Calculated properties

- CaRuSn (P4/nmm): r²SCAN volume 23.7 Å^3/atom
- TiNbN (titanium niobium nitride) (P4/nmm): HISS volume 12.5 Å^3/atom
- Cd2SeS (P-4m2), 1 + 1 superlattice: Stillinger-Weber (force field) volume 26.2 Å^3/atom
- K2AlGaSe4 (I-4): LAK volume 29.4 Å^3/atom
- Ti4O5 (titanium oxide) (I4/m): MACE-MPA-0 (machine-learned potential) volume 10.3 Å^3/atom
- intermetallic VMo2 (P-3m1): optB88-vdW volume 15.0 Å^3/atom
- La2PtSe (lanthanum platinum selenide) (R-3m): HISS volume 28.7 Å^3/atom
- intermetallic MgY2Al (Fm-3m): HSE volume 24.9 Å^3/atom